Computed values

| crystal | symmetry | case | method | formation energy E_f [eV] |
|---|---|---|---|---|
| HfSi5N8 | I-4 | neutral Si vacancy (V(Si)) (site 1 of 2), 28-atom supercell, referenced to the pure elements | PET-OMat-S (machine-learned potential) | 7.74 |